Calculations on Nb5Ru (No. 123) (under uniaxial strain of +1.6% in the [100] direction, other dimensions fixed) with PET-OMat-S (machine-learned potential) yield a strain energy of 3.742 meV atom⁻¹ and a stress along the uniaxial loading direction (positive for tension) of 4.221 GPa.